DFT results

compound	symmetry	method	result
Cs4Ag3CaF12	Im-3m	DFT (r2SCAN)	Vzz(Ca) -1.80 ×10²¹ V/m²; calcium electric field gradient (EFG) asymmetry parameter 0.07; Ca NQCC (absolute value) 1.78 MHz; highest Ca NQR frequency 0.381 MHz
Ce1 Mo1 N3	Pnma, orthorhombic	DFT (r2SCAN)	cerium 5d density of states at the Fermi energy per eV per cerium atom 0.072; cerium 4f density of states at the Fermi energy per eV per cerium atom 1.28; molybdenum 4d density of states at the Fermi energy per eV per molybdenum atom 0.78; nitrogen 2p density of states at the Fermi energy per eV per nitrogen atom 0.12
Er1 H3 O3	P63/m, hexagonal	DFT (r2SCAN)	5d-projected electron count per Er site in the occupied bands 1.2; erbium 5d band centre (filled states only, valence band top at zero) -2.98 eV; 2p-projected electron count per O site in the occupied bands 5.0; oxygen 2p band centre (filled states only, valence band top at zero) -2.62 eV; 1s-projected electron count per H site in the occupied bands 0.3; hydrogen 1s band centre (filled states only, valence band top at zero) -5.42 eV
Ti4Mo2Al3	C2/m	DFT (r2SCAN)	3d-projected electron count per Ti site in the occupied bands 2.9; DOS-weighted average of E − EF over occupied Ti 3d states -1.47 eV; 4d-projected electron count per Mo site in the occupied bands 5.6; DOS-weighted average of E − EF over occupied Mo 4d states -1.91 eV; 3p-projected electron count per Al site in the occupied bands 2.3; DOS-weighted average of E − EF over occupied Al 3p states -2.84 eV